Computed values

r2SCAN+rVV10 gives the (001) surface of tetragonal BiOBr [P4/nmm] an ionization potential of 7.44 eV. As measured, BiOBr (P4/nmm) has an ionisation energy of 5.94 eV (as-prepared powder, UPS).

PBE gives the H2N–Si–NH–Si–Cl surface dimer a strain and crowding energy of 0.31 eV per dimer.